crystal, symmetry, case, theory, remark, e²qQ/h for ⁶⁹Ga [MHz], local spin population from Voronoi analysis [electrons]
hexagonal gallium mononitride, -, "Nb_Ga, charge +1, spin 1/2, about C1 symmetry, nucleus: Ga with 4 N at 1.93 to 1.96 Å, 3.28 Å from the atom with the most spin, the lower in isotropic coupling's size of 2 such", PBEsol on HSE06 geometries, -, 10.5, 0.011
beta-gallia, C2/m, "V_O–Be_Ga center, charge 0, spin 1/2, on the Ga site with 4 O at a mean 1.84 Å and the O site with 3 Ga at a mean 1.91 Å, about Cs symmetry, nucleus: Ga with 6 O at 1.93 to 2.12 Å, 3.08 Å from the atom with the most spin, mean of 2 alike", r2SCAN on HSE06 geometries, this charge is never the stable one, 11.3, 0.004